Calculated properties

excess Ti atom in non-crystalline Al₂O₃, charge state +2, averaged over the lowest-energy site in each cell by r2SCAN (remark: this method missed its lab check; a learned potential made the glass) -> nearest-neighbor distance of Ti 2.09 Å
AlN (P6₃mc), Al-site Ti at an a-type TED, Burgers vector 1/3⟨11-20⟩, line along [0001], glide plane (1-100), core structure: 4 ring, one defect per 10.0 Å of line by r2SCAN -> Ti nearest-neighbour distance at the dislocation core (q = 0) 2.14 Å, q_Löwdin(Ti) at the dislocation core, defect charge q = 0 1.31 e, local magnetic moment of Ti at the dislocation core, charge state 0 (Hirshfeld partitioning) 0.86 μ_B, separation between the most favourable binding site and the centre of the dislocation core in charge state 0 0.3 Å, excess Voronoi cell volume in the defect-free core at its preferred segregation site (charge state 0) 8.5 %